crystal & space group & system & functional & result \\
\hline
PdNiSi2 & Pmn21 & (010) surface, 5.4 Å film & r²SCAN & density of states within about 0.2 eV of the Fermi level 0.632 states/eV per atom \\
hcp Ti & - & - & GGA-PBE & density of states within about 0.2 eV of the Fermi level 1.044 states/eV per atom; mean Fermi velocity 2.798 10⁵ m/s \\
MoMn (010) & Cmmm & film thickness 8.5 Å & GGA-PBE & density of states within about 0.2 eV of the Fermi level 1.078 states/eV per atom; spin polarisation near the Fermi level 22.59 %; largest spin moment on one atom 2.350 μB \\
SrCu$_{2}$Sb$_{2}$ (100) & P4/nmm & film thickness 9.0 Å & GGA-PBE & density of states within about 0.2 eV of the Fermi level 0.394 states/eV per atom \\
HfSi$_{2}$ & - & thin (110)-oriented layer, ca. 11 Å thick & GGA-PBEsol & density of states within about 0.2 eV of the Fermi level 0.371 states/eV per atom \\
CaGaN (100) & P4/nmm & film thickness 7.1 Å & GGA-PBEsol & density of states within about 0.2 eV of the Fermi level 0.321 states/eV per atom \\
bcc W (110) & - & film thickness 11.3 Å & WC & density of states within about 0.2 eV of the Fermi level 0.724 states/eV per atom \\
MoIrCuAl$_{6}$ & I4mm & - & GGA-PBE & density of states within about 0.2 eV of the Fermi level 0.404 states/eV per atom \\